aeschynite-type CaTa$_2$O$_6$, (201) face, against: InP
functional: band alignment (HSE06, as a correction to r2SCAN)
barrier for electrons from InP by HSE06: 1.84 eV
barrier for holes from InP by HSE06: 1.96 eV
limiting barrier from InP by HSE06 at the most stable face: 1.84 eV

triclinic Bi6 Mg1 O20 P4 in P$\bar{1}$, no. 2, ($\bar{1}$11) face, against: InP
functional: band alignment (HSE06, as a correction to r2SCAN)
remark: the crystal distorts in a learned potential
barrier for electrons from InP by HSE06: 1.92 eV
barrier for holes from InP by HSE06: 1.54 eV
limiting barrier from InP by HSE06 at the most stable face: 1.54 eV